Ba2HFCl2 (P-4m2, #115); TPSS; E_f: -2.50 eV per atom
ZrRuPdSi2 (I-4m2, #119); DFT-r2SCAN; E_f: -0.81 eV per atom
VIrSi (F-43m); PET-OMat-S (machine-learned potential); E_f: -0.60 eV per atom
LaBi2O4I (P4/mmm, #123); DFT-HSE06 (remark: doubtful: it includes the strain energy of another functional's geometry); E_f: -1.97 eV per atom
NaPdO6Br (P312, #149); r²SCAN+D3(BJ)-ATM; E_f: -0.33 eV per atom
ZrAgIn (P6_3/mmc, #194); DFT-HSE06; E_f: -0.23 eV per atom
NbTi3C4 (Pmmm, #47); DFT-r2SCAN; E_f: -0.99 eV per atom
Ga3AlPSb3 (Amm2, #38); DFT (LDA) (remark: doubtful: it includes the strain energy of another functional's geometry); E_f: -0.14 eV per atom
Ca2SCl2 (P-3m1, #164); DFT (LDA); E_f: -2.51 eV per atom
SrCuNiP2 (I-4m2, #119); rSCAN; E_f: -0.72 eV per atom
KRbHgTe (F-43m, #216); DFT-r2SCAN; E_f: -0.91 eV per atom
MgInBi (F-43m); DFT-r2SCAN; E_f: -0.10 eV per atom
LaYAl2 (P4/mmm, #123); rMS-RPBEl; E_f: -0.40 eV per atom
TiMoSi4 (F222, #22); DFT-PBEsol; E_f: -0.62 eV per atom
Hf2CSb (P6_3/mmc, #194); SCAN (remark: doubtful: it includes the strain energy of another functional's geometry); E_f: -0.84 eV per atom
NbMoSSe3 (P3m1, #156); r²SCAN+D3(BJ); E_f: -0.91 eV per atom
Hf3NbAl2 (P-3m1); DFT-HSE06 (remark: doubtful: it includes the strain energy of another functional's geometry); E_f: -0.34 eV per atom
W5Ti3 (Pm, #6); DFT-PBEsol; E_f: 0.05 eV per atom
Sr2BiF2 (I4/mmm); DFT-r2SCAN; E_f: -2.96 eV per atom
InGa3PSb3 (Pmm2, #25); WC (remark: doubtful: it includes the strain energy of another functional's geometry); E_f: -0.11 eV per atom
Sn3S2I2 (C2/m, #12); RPA@r²SCAN; E_f: -0.56 eV per atom
Cs2SnH6 (P-3m1, #164); OFR2; E_f: -0.10 eV per atom
Cd4SnS5 (I4/mmm, #139); PET-OMat-S (machine-learned potential); E_f: -0.48 eV per atom
Cu2ZnIn2Se2S3 (Cm); DFT-r2SCAN; E_f: -0.67 eV per atom
PdZn3N (Pm-3m); DFT-HSE06; E_f: 0.12 eV per atom
Mo3As2P (P-62c, #190); SCAN+rVV10; E_f: -0.38 eV per atom
KHI2 (P63/mmc); DFT (LDA) (remark: doubtful: it includes the strain energy of another functional's geometry); E_f: -0.98 eV per atom
Zr2WIn (P4/mmm, #123); PET-OMat-S (machine-learned potential); E_f: -0.14 eV per atom
Ni4Se3O (I-42m); DFT-HSE06; E_f: -0.48 eV per atom
AgCu2AsS4 (Pmn2_1, #31); DFT (LDA) (remark: doubtful: it includes the strain energy of another functional's geometry); E_f: -0.22 eV per atom
Y3TaO7 (Cmcm, #63); DFT-r2SCAN; E_f: -3.72 eV per atom
t-lanthanum niobate; SevenNet-l3i5 (machine-learned potential); E_f: -3.10 eV per atom